We ran transition-state theory on HSE06-D3(BJ)//r2SCAN+rVV10 on the reaction O-H* + SiH3(NiPr2) → O-SiH3* + HNiPr2 (first ligand exchange) on α-quartz SiO₂(101̄0) carrying 7.6 vicinal silanols per nm² of surface (1.31 nm² cell) (remark: r2SCAN+rVV10 missed its lab check on barriers) and found that its log k (base 10, s⁻¹) relative to an intermediate as the starting state, T = 100 °C is 11.4, its log k (base 10, s⁻¹) relative to an intermediate as the starting state, T = 200 °C is 11.7, its log k (base 10, s⁻¹) relative to an intermediate as the starting state, T = 300 °C is 11.9 and its log k (base 10, s⁻¹) relative to an intermediate as the starting state, T = 400 °C is 12.0.